Simulation summary

Compound & Symmetry & Case & Functional & Result \\
\hline
Ga$_2$Al$_5$As$_7$ & R3m, rhombohedral & - & DFT-HSE06 & calculated direct gap E$_g$,dir 2.094 eV \\
K3TeO3F3 & R3 & - & DFT-HSE06 & calculated direct gap E$_g$,dir 4.748 eV \\
Cs2PbF2Cl4 & I4/mmm & - & DFT-PBEsol & calculated direct gap E$_g$,dir 1.813 eV \\
ordered Sn$_{0.25}$Si$_{0.75}$SbS & P1, triclinic & - & M06-HF & calculated direct gap E$_g$,dir 5.392 eV \\
Sr$_4$Bi$_3$SbO$_{14}$ & C2/m, monoclinic & cell parameters taken from Ca$_4$Bi$_3$SbO$_{14}$ & DFT-HSE06 & calculated direct gap E$_g$,dir 2.328 eV \\
C4H8N3O4P & P1 & at 4.5 GPa & MN12-SX & calculated direct gap E$_g$,dir 4.501 eV \\
WOBr$_4$ & I4, tetragonal & -0.75% equibiaxial strain in (001) & DFT-HSE06 & calculated direct gap E$_g$,dir 1.771 eV \\
RbAlP & C2/m, monoclinic & under uniaxial strain of +1.6% in the [010] direction, other dimensions fixed & DD-r2SCANH & calculated direct gap E$_g$,dir 1.798 eV \\
Sr4Al6O12Te & I-43m & - & DFT-PBEsol & calculated direct gap E$_g$,dir 2.746 eV \\
CdZrSi$_2$O$_7$ & C2, monoclinic & under uniaxial strain of -4.5% in the [100] direction, other dimensions fixed & evGW@r2SCAN & calculated direct gap E$_g$,dir 7.131 eV \\
C$_{12}$H$_{10}$S$_2$ & P2$_1$/c, monoclinic & - & DFT (LDA) & calculated direct gap E$_g$,dir 2.002 eV \\
Cd2Pb3O8 & C2/m & on the lattice of Cd2Sn3O8 & DFT-HSE06 & calculated direct gap E$_g$,dir 1.863 eV \\
KLiMg$_3$O$_4$ & Cm, monoclinic & - & DFT-HSE06 & calculated direct gap E$_g$,dir 5.089 eV \\
Li$_3$NbO$_4$ & I4/mmm, tetragonal & - & DFT-HSE06 & calculated direct gap E$_g$,dir 2.714 eV \\
ordered CdTe$_{0.75}$Se$_{0.25}$ & P-43m, cubic & -0.8% equibiaxial strain in (001) & BLYP & calculated direct gap E$_g$,dir 0.479 eV \\
Ge$_4$SiC$_3$ & Pmm2, orthorhombic & - & DFT-HSE06 & calculated direct gap E$_g$,dir 1.212 eV \\
MgSc$_2$SiO$_6$ & R-3, rhombohedral & - & optB88-vdW & calculated direct gap E$_g$,dir 4.699 eV \\
ordered Sc$_{0.25}$Al$_{0.75}$N & R3m, rhombohedral & - & DFT-HSE06 & calculated direct gap E$_g$,dir 4.462 eV \\
Mg$_2$AuInS$_4$ & I-42m, tetragonal & - & PBE0-1/3 & calculated direct gap E$_g$,dir 3.434 eV \\
HfSiO$_4$ & F-43m, cubic & - & DFT-HSE06 & calculated direct gap E$_g$,dir 6.286 eV \\
CaTiP2O8 & C2/m & - & rev-vdW-DF2 & calculated direct gap E$_g$,dir 2.329 eV \\
Ga3Al3Sb2PAs3 & Cm & -3% uniaxial strain along [100] & GW (G0W0@r2SCAN) & calculated direct gap E$_g$,dir 1.831 eV \\
SiCl$_4$ & I-43m, cubic & under 0.5 GPa & HSE06+D3 & calculated direct gap E$_g$,dir 7.564 eV; hole effective mass (harmonic mean over directions) 2.100 m0 \\
CdZnGeSe$_4$ & I-4, tetragonal & -3% equibiaxial strain in (001) & DFT-HSE06 & calculated direct gap E$_g$,dir 1.896 eV; energy difference ΔE with respect to the unstrained lattice 12.11 meV/atom; avg. in-plane stress (+ = tension) -2.576 GPa \\